Calculated properties

We ran DFT (r2SCAN) on an O atom (bonded to 2 In and 1 Ga; 2.73 Å from the defect) at an O vacancy holding two H (charge 0; as two H on metals; the missing O was bonded to 2 In and 1 Ga; nearest metals Ga at 1.7 Å, In at 2.0 Å, In at 2.4 Å, Ga at 3.3 Å and Zn at 3.8 Å) in low-density amorphous structure of InGaZnO4 at 4.75 grams per cubic centimetre (remark: such values missed their lab check; a learned potential made the glass) and found that its C_Q(¹⁷O) is 5.49 MHz and its EFG tensor asymmetry is 0.28.
We ran r2SCAN + Boltzmann transport with a constant relaxation time on Ca2SnGe2 (P4/mbm) (r2SCAN structure) (remark: this method missed its lab check on Hall coefficients for a constant mean free path) and found that its ordinary Hall coefficient R_0 at 295 K in a weak field parallel to a (negative for electron-like carriers) is -0.681 ×10⁻¹⁰ m³/C, its ordinary Hall coefficient R_0 in the low-field limit (T = 295 K, H ∥ c, negative for electrons) is 5.37 ×10⁻¹⁰ m³/C and its ordinary ⟨R_H⟩ (295 K, B → 0, orientation average) is 1.34 ×10⁻¹⁰ m³/C.
When the Cl–La pair (neutral atoms, isolated) (in the lowest electronic state located) is calculated with scalar-relativistic r2SCAN, the energy gap between the two lowest electronic configurations found at 2.2 Å is 0.29 eV.
We ran r2SCAN on r2SCAN+rVV10 geometries on a Ru atom (in C8H10O2Ru; bonded to 6 C, and to O and 2 Mo of the surface) of reacted tricarbonyl(2,3-dimethylbutadiene)ruthenium (split into C8H10O2Ru (on Mo and O) and CO (on Mo)) on (110) surface of molybdenum with a 2×1 superstructure of oxygen in threefold hollows at half-monolayer coverage (surface coverage 0.89 nm⁻²) (remark: other products may be lower) and found that its net Bader charge of the ruthenium atom in the ground state is 0.64 e, its Bader charge on Ru in the core-hole state, including the charge of the hole is 0.29 e and its extra electrons in the adsorbate's Bader volumes with the core hole relative to the ground state (overestimate of charge transfer) is 1.03.